Calculated properties

Task: estimate the HSEsol result for Li3Ca2PN4 (C2/m).
Answer: net magnetic moment 0.00 μB per atom